Simulation summary

CaLaNi (space group I4mm); r2SCAN; ΔHf: -0.1 eV per atom
Na2ScPS4 (space group P2/m); HSE06; mean atomic volume: 19 Å^3/atom
Nb4ZnAlC2 (space group P-6m2); PBEsol (remark: doubtful); bulk resistivity at room temperature: 43 μΩ-cm
α-BiFeO₃, -1% (0001) biaxial strain; SCAN+rVV10; magnetic moment: 0.0 μ_B/atom [experiment: BiFeO3 (perovskite): saturation moment per atom 0.01 μB (in a saturating field, 5 K, weak ferromagnetism of canted antiferromagnet, epitaxial film, SQUID magnetometry)]
YMgPd₆ (space group #123), constrained to the CaMgPd₆ lattice; SCAN; DOS within ~0.2 eV of EF: 0.870 states/eV per atom
Mg₂CdZnS₄ (space group #160); PBEsol; mean atomic volume: 18 Å^3/atom
TaMnIrNi (space group #47); PBEsol+DMFT; largest persistent d-electron local moment in the paramagnet: 2.292 μB; max. instantaneous d moment: 2.841 μB
Ru2CuAl3 (space group Cmmm); SOGGA; DOS within ~0.2 eV of EF: 0.317 states/eV per atom